First-principles data

Q: What does Tersoff (force field) give for ordered Si0.5Ge0.5 (space group R-3m) (ε_biax = -0.75% in the (0001) plane)?
A: The strain energy per atom is 1.513 meV/atom and the avg. in-plane stress (+ = tension) is -1.535 GPa.

Q: What does GFN1-xTB (tight binding) give for ordered W0.5Mo0.5S2 (space group P-6m2) (-2% uniaxial deformation along [11-20]) (remark: doubtful: it relaxed to a cell whose proportions differ from the given one's by over 8%)?
A: The strain energy per atom is 3.808 meV/atom and the σ_uniaxial (tensile > 0) is -3.626 GPa.

Q: What does SevenNet-l3i5 (machine-learned potential) give for Sr3Sc2O6 (space group I4/mmm) (+2.4% (001) biaxial strain, out-of-plane dimension fixed)?
A: The strain energy per atom is 12.75 meV/atom and the avg. in-plane stress (+ = tension) is 5.226 GPa.

Task: estimate the r²SCAN result for MgGa2Se2Te2 (space group C2) (ε_biax = -1% in the (100) plane).
Answer: strain energy per atom 0.986 meV/atom and avg. in-plane stress (+ = tension) -0.552 GPa

Q: What does AM05 give for AgInSn2 (space group P4/mmm) (+4.5% shear, axes [100] and [001]) (remark: doubtful)?
A: The strain energy per atom is 0.493 meV/atom.

Task: estimate the PBEsol result for chalcopyrite BeSiN2 (space group I-42d) (-1.5% biaxial strain in the (100) plane).
Answer: strain energy per atom 5.223 meV/atom and avg. in-plane stress (+ = tension) -6.566 GPa

Q: What does r²SCAN give for CuAu-ordered CuInS2 (ε_biax = +1.5% in the (110) plane)?
A: The strain energy per atom is 2.082 meV/atom and the avg. in-plane stress (+ = tension) is 1.041 GPa.

Task: estimate the r²SCAN result for hexagonal CdS (-1% uniaxial deformation along [11-20]).
Answer: strain energy per atom 0.440 meV/atom and σ_uniaxial (tensile > 0) -0.481 GPa

Task: estimate the PBEsol+D3 result for Cd4MgS4Se (space group R3m) (ε_biax = +1.6% in the (11-20) plane).
Answer: strain energy per atom 3.453 meV/atom and avg. in-plane stress (+ = tension) 1.454 GPa

Q: What does LDA give for MgCdZn2TeSe3 (space group Cm) (+0.75% shear, axes [010] and [001])?
A: The strain energy per atom is 0.097 meV/atom and the shear component of the stress tensor is 0.166 GPa.

Q: What does PBEsol give for ordered In0.8Al0.2Sb (space group I-4m2) (+2.25% shear, axes [110] and [001])?
A: The strain energy per atom is 1.436 meV/atom and the shear component of the stress tensor is 0.620 GPa.

Task: estimate the HSE06 result for L12 Fe3Pt (ε_biax = +1.5% in the (111) plane) (remark: doubtful: the cells may be in different spin or electronic states, so their differences needn't come from the stated change).
Answer: strain energy per atom -83.06 meV/atom and avg. in-plane stress (+ = tension) -6.429 GPa